Computed values

aqueous oxidation of the Si-H bond of SiH(CH3)2-H (a cluster model of hydrogen-rich SiC or SiCO) by peracetic acid, 3 further explicit waters, etchant at 1 mol/L, one-step oxidation; B3LYP-D4/C-PCM (remark: this method missed its lab check; B3LYP-D4 and ωB97M-V disagree, so the saddle may be misplaced); Gibbs free energy increase at 25 °C between the two points that define the ωB97M-V barrier: 96.6 kJ/mol
Sn segregated to the Ir(111)/Ru(0001) coherent interface, one solute atom per 0.77 nm², matched at 1:1 surface cells, rotated by 0°, Ru strained by 0.5% and 0.5%; r2SCAN meta-GGA (remark: not checked against measurements; an idealized interface, with no sites tried inside the Ru; the conductor would break within itself first); solute segregation energy to the free Ir fracture surface relative to a substitutional site in bulk Ir (negative if bound): -2.10 eV
BaTiO<sub>3</sub>–BaSnO<sub>3</sub> perovskite superlattice with (111) orientation, 1 and 1 cation planes in turn, stress-free; HSE06 on r²SCAN+rVV10 geometries (remark: not checked against measurements); formation energy relative to 0.5 perovskite BaTiO<sub>3</sub> + 0.5 perovskite BaSnO<sub>3</sub>: -7.3 meV per formula unit
reaction Ti(N(CH3)2)2Cl2* → Ti(CH3NCH2)(N(CH3)2)Cl2* + H* on Al-terminated Al3Ti(110) precovered with 2.9 CH3CH(CH2)CH3 per nm², 1.4 nm² cell; harmonic transition-state theory on optB88-vdW//rev-vdW-DF2 (remark: the same calculation in rev-vdW-DF2 missed its lab check on clean surfaces' barriers; the layer rearranges into a higher form than its reference, and a lower one may exist; the search may have missed a lower arrangement of the layer; may be too fast, as any rise to the separated fragments isn't counted); 200 °C forward rate constant, log10(k/s⁻¹): -2.1; 300 °C forward rate constant, log10(k/s⁻¹): 0.6; 400 °C forward rate constant, log10(k/s⁻¹): 2.5; log10 of the reactive sticking coefficient at 300 °C, neglecting site blocking by the layer: -12.1
polar orthorhombic (Pca21) Hf<sub>0.5</sub>Zr<sub>0.5</sub>O<sub>2</sub> with Sr on 3.12% of the cation sites and W on 3.12% of the cation sites, stress-free, one quasi-random Hf15Zr15SrWO64 cell, single domain, axis 1 the long one and 3 along the polarization as counted from fluorite; r²SCAN+rVV10 (remark: not checked against measurements); piezoelectric coefficient e<sub>33</sub>: -1.69 C/m2; piezoelectric coefficient e<sub>31</sub>: -2.17 C/m2; piezoelectric coefficient e<sub>32</sub>: -1.75 C/m2; piezoelectric coefficient e<sub>15</sub>: -0.30 C/m2; piezoelectric coefficient e<sub>24</sub>: 0.69 C/m2
amorphous In-Zn oxide (In:Zn = 5:1), O atom (bonded to 3 In and 1 Zn; 3.85 Å from the defect) at interstitial H (charge -1; as H on metal; nearest metals In at 1.8 Å, In at 2.2 Å, In at 2.8 Å, In at 3.0 Å and In at 3.3 Å); r2SCAN meta-GGA (remark: such values missed their lab check; a learned potential made the glass; the structure isn't a minimum in HSE06; usually not the lowest form at this charge); C_Q (e²qQ/h) of ¹⁷O: 1.68 MHz; quadrupolar asymmetry parameter η<sub>Q</sub>: 0.62
pristine MgO(100), ordered monolayer of the thiol C4H10S (R-SH → RS* + H*, R = butyl, H* on a surface anion), 4.55 molecules per nm², 2 per cell; BEEF-vdW on rev-vdW-DF2 geometries (remark: this kind of calculation missed its lab check; such changes were mostly too negative; protons moved, so the layer isn't quite the equation's product); change in work function after coating, taken as the vacuum-level step with band bending neglected: 0.71 eV
amorphous SiO<sub>2</sub> structure of typical density obtained via bond-switching moves, reaction Si-O + H2 → Si-H + H-O of one molecule with one Si-O bond, at one 1.64 Å bond picked for a low transition state, with the attacked Si bonded to 4 O, and the leaving O to 2 Si at an angle of 129° to the bond, with the molecule beside it, before it reacts; r²SCAN+rVV10 (remark: the glass is a bond-switching model); partial charge of the attacked silicon from Bader analysis: 3.26 e; Bader charge on the leaving O atom: -1.63 e; Bader charge on the attacking H atom of the molecule: 0.00 e; atoms-in-molecules (AIM) net charge of the transferred hydrogen: 0.00 e
amorphous HfO<sub>2</sub> surface with F at an areal density of 6.7 atoms/nm², surface Hf atom (bonded to 7 O, and to Cl of the adsorbate; 3.8 Å below the adsorbate-free surface's top heavy atom) beside intact adsorbed BCl3, coverage 0.84 per nm²; r²SCAN ΔSCF on r²SCAN+rVV10 geometries (remark: its lab check passed, but had no case like this; one small patch, and a learned potential made the glass; the surface is metastable, as it has a lower form; its calibration, in a metal, may not carry over; less sure for a transition metal in a compound); Hf 4f7/2 core ionization energy (relative to the vacuum level of the surface with no adsorbate, calibrated using one experimental peak): 22.58 eV
amorphous InGaO_x (In/Ga = 2/1), O atom (bonded to 3 Ga; 2.76 Å from the defect) at an O vacancy holding one H (charge +1; as H on metal; the missing O was bonded to 2 In and 2 Ga; nearest metals Ga at 1.8 Å, Ga at 2.6 Å, In at 2.7 Å, Ga at 3.5 Å and Ga at 3.5 Å); LAK on r²SCAN geometries (remark: such values missed their lab check; a learned potential made the glass; includes a lasting rearrangement of the glass); C_Q (e²qQ/h) of ¹⁷O: 4.52 MHz
polar orthorhombic HfO<sub>2</sub> (space group 29) with cation-site Pr at 18.8% and compensating O vacancies on 4.69% of the O sublattice, stress-free, one quasi-random Hf26Pr6O61 cell; r²SCAN+rVV10 (remark: the polar phase is strongly distorted); ⟨Z*⟩ of Pr: 4.15 e; ⟨Z*⟩ of Hf: 5.12 e; ⟨Z*⟩ of O: -2.59 e
bond scission of adsorbed CF<sub>3</sub>C(O)<sub>2</sub>CC(CF<sub>3</sub>)O that gives CF<sub>3</sub>C(O)CC(CF<sub>3</sub>)O* and O* on iridium (100); rev-vdW-DF2 (remark: not checked against measurements); Δ<sub>r</sub>E for separately adsorbed species: -0.58 eV
GaP (F-43m) with a substitutional silicon concentration of 1.5×10²¹ cm⁻³ (6.25% of the phosphorus sublattice), periodic array of neutral dopants, at the undoped r2SCAN lattice, no spin-orbit coupling; r2SCAN meta-GGA (remark: not checked against measurements); energy shift upon doping of the lowest component of the split valence band maximum: -0.763 eV; SW of the lowest VBM sublevel: 10 %; shift caused by doping in the second lowest of the levels split from the top of the valence band: 0.267 eV; spectral weight of the second-lowest sublevel of the split valence band edge: 89 %
gallium on the hafnium site near the interface of a-HfO<sub>2</sub> on a-InGa<sub>3</sub>Zn<sub>2</sub>O<sub>8</sub>, 1.7 Å into the amorphous HfO2 from interface 1, at a site bonded to 5 O; HSE06 hybrid DFT (remark: one site in one model); total spin magnetic moment (q = 0): 1 μB; shortest interatomic distance from the Ga atom to a bonded neighbour, O, charge state 0: 1.843 angstrom; IAO charge of the Ga atom, charge state 0: 1.07 e; maximum on-site spin moment from Hirshfeld partitioning, on O, charge state 0: 0.77 μB
GaSb(110) surface without adsorbates, reaction H2O(g) → OH* + H* (dissociative adsorption; OH goes to the Ga atom and H to the Sb atom) at two bonded surface atoms (bare Ga and bare Sb), 1.58 nm² cell; HSE06-D3(BJ)//r²SCAN+rVV10 (remark: r2SCAN+rVV10 missed its lab check on barriers); activation barrier from the adsorbed state: 1.64 eV; ΔE<sub>TS</sub> with reactants at infinite separation as reference: 0.85 eV; reverse activation energy: 0.76 eV
monoclinic Ga<sub>2</sub>O<sub>3</sub>, Ca–Li complex (Ca<sub>Ga</sub>–Li<sub>Ga</sub>), in its lowest form at each charge; DD-r²SCAN (remark: the supercell may bias an open shell's anisotropy; not checked against measurements); lowest diagonal component of the elastic dipole tensor in its principal axes, for charge state -2 and a Fermi level at the valence band edge (positive if it swells the crystal): 10.0 eV; P<sub>2</sub> (principal elastic dipole components ordered P<sub>1</sub> ≤ P<sub>2</sub> ≤ P<sub>3</sub>, positive = expansive), q = -2, E<sub>F</sub> = E<sub>VBM</sub>: 16.0 eV; largest principal value of the elastic dipole tensor in charge state -2 with the Fermi level at the VBM (positive for lattice expansion): 20.6 eV
gaseous Fe(PF3), name: (trifluorophosphine)iron; G0W0@ωB97X-D3(BJ)//ωB97X-D3(BJ) (remark: not checked against measurements; a ground state's spin is unsure); BE of occupied level 1 (levels counted from the highest, degeneracies grouped): 6.5 eV; BE of occupied level 2 (levels counted from the highest, degeneracies grouped): 7.6 eV; BE of occupied level 3 (levels counted from the highest, degeneracies grouped): 10.0 eV; BE of occupied level 4 (levels counted from the highest, degeneracies grouped): 10.1 eV; BE of occupied level 5 (levels counted from the highest, degeneracies grouped): 11.2 eV; BE of occupied level 6 (levels counted from the highest, degeneracies grouped): 13.4 eV
NbC [Fm-3m], vacancy-mediated Zn diffusion, on Nb's site, paired with a vacancy of Nb; r2SCAN meta-GGA (remark: not checked against measurements); vacancy–solute binding energy, positive for attraction: -0.08 eV
reaction Rh(hfac)(CO)2* → Rh(CO)2* + hfac* on Rh(111) precovered with 11.4 Al per nm², 1.57 nm² cell, hfac: hexafluoroacetylacetonate; rev-vdW-DF2 (remark: this method missed its lab check on clean surfaces' barriers; the layer has a lower arrangement that the search missed; the surface itself rearranges; the search may have missed a lower arrangement of the layer; it binds differently on the clean surface); difference in gas-referenced transition-state energy between the covered and clean surfaces (covered − clean): -2.32 eV
a Si dangling bond (backed by two O and one Si) near the interface of SiO2 on Si(001) (model 2), 0.9 Å into the amorphous SiO2 from interface 1, total charge 0, reaction: Si-H + NH3 → Si-NH2 + H2; RPBE + transition-state theory with a kT/h prefactor (remark: one path at one site in one model; not checked against measurements); base-10 logarithm of the zero-point-corrected forward rate in s⁻¹ at 125 °C: -1.2; base-10 logarithm of the zero-point-corrected forward rate in s⁻¹ at 400 °C: 4.8; log10 of the reverse-reaction rate per second with zero-point vibrational energy correction, 125 °C: 5.7; log10 of the reverse-reaction rate per second with zero-point vibrational energy correction, 400 °C: 8.8
thermal ALD of ZrSi2 on Si-terminated ZrSi2(021) (axes c < a < b) from Zr(CH3O)(MeCp)2(CH3), then SiCl4, then H2, doses: 10 Pa for 2 s then 100 Pa for 10 s then 100 Pa for 10 s, with 5 s purges; a mean-field microkinetic model on r²SCAN+rVV10//rev-vdW-DF2 (worse than guessing on published processes) (remark: this model missed its lab check; the model has no sink for the precursor's carbon, so any that stays limits growth; some by-products' volatility is assumed; no growth of ZrSi2, with solid ZrO2 favoured; that may be false, as this functional puts deposition too far uphill); net Si growth per cycle at 400 °C: 0.019 atoms/nm²; net Zr growth per cycle at 400 °C: -0.0061 atoms/nm²
KNbO<sub>3</sub> crystallized in a perovskite lattice, (111) film at -2% biaxial strain, space group R3m, pseudocubic axes a ≤ b ≤ c; PBEsol on r²SCAN+rVV10 geometries (remark: not checked against measurements); mean Z*<sub>aa</sub>(K): 1.16 e; mean K BEC along b: 1.16 e; average Born effective charge of K along the c axis: 1.16 e; mean Z*<sub>aa</sub>(Nb): 8.28 e; mean Nb BEC along b: 8.28 e; average Born effective charge of Nb along the c axis: 8.28 e
fluorinated wurtzite ZnO(0001), with 5.6 bridging F per nm², recoil ejection of F from the surface, kick along the outward normal to the F atom, which has 3 F-Zn bonds to the surface and lies 0.01 Å below the highest atom, 1.08 nm² cell at 0 K; r2SCAN meta-GGA; mean length of its F–Zn bonds with the surface prior to the kick: 2.16 angstrom; net atomic charge from Bader analysis of the F atom about to be kicked: -0.78 e; mean Bader charge on the bonded Zn neighbors before the kick: 1.34 e
reaction Ru(acac)2(CO)2* + H* → Ru(acac)(CO)2* + Hacac* on Ru(10-15) precovered with 8.9 H per nm², 1.69 nm² cell, Hacac: acetylacetone (enol), acac: acetylacetonate; optB88-vdW//rev-vdW-DF2 (remark: the same calculation in rev-vdW-DF2 missed its lab check on clean surfaces' barriers; the clean surface was searched harder than the layer; DFT didn't follow the whole path; it binds differently on the clean surface; the clean surface's cell may differ in width; the clean surface's value is doubtful); difference in gas-referenced transition-state energy between the covered and clean surfaces (covered − clean): 1.56 eV